Computed values

| Formula | Case | Theory | Cl-H distance in the transition state (breaking bond) [Å] | Magnitude of the transition state's imaginary frequency (rigid slab) [cm-1] | Net Bader charge on the adsorbate in the transition state [e] | Zero-point correction to the forward barrier [eV] |
|---|---|---|---|---|---|---|
| HCl(ad) → Cl(ad) + H(ad) on the Si-terminated NbSi2(10-12) slab pre-dosed with 3.9 SiCl per nm² | supercell area of 1.53 nm² | rev-vdW-DF2 | 1.56 | 723 | -0.31 | -0.10 |